First-principles data

Crystal, Symmetry, Case, Functional, Remark, "E_b of interstitial H to the vacancy (no ZPE, E_b > 0 for attraction) [eV]", "Vacancy trap binding energy for the hydrogen interstitial (attraction positive, r2SCAN ZPVE included) [eV]"
Ti3SiC2, "P63/mmc, hexagonal", "H at a vacancy trap on the C sublattice, H adjacent to 6 Ti", r2SCAN+rVV10 on rescaled r2SCAN geometries, not checked against measurements, 1.28, 1.25